Computed values

Compound & Space group & Functional & Shear modulus [GPa] & Young's modulus [GPa] \\
\hline
trigonal Be₇SnTe₈ & P3m1 & DFT (PBEsol) & 36 & 88 \\
tetragonal AgCu₂TaTe₄ & P4̄2m & r2SCAN meta-GGA & 17 & 43 \\
orthorhombic CsAl₃SnSb₂ & Ama2 & r2SCAN meta-GGA & 19 & 49 \\
monoclinic Sc₄Zr₂SiS₅ & C2/m & r2SCAN meta-GGA & 60 & 152 \\
Sc3Mg10N2 & R-3m & r2SCAN meta-GGA & 32 & 82 \\
orthorhombic LuVWO₆ & Pna2₁ & r2SCAN+U & 94 & 241 \\
PbWSiN4 & P63 & r2SCAN meta-GGA & 40 & 100 \\
orthorhombic BaAgP₃ & P2₁2₁2₁ & r2SCAN meta-GGA & 27 & 68 \\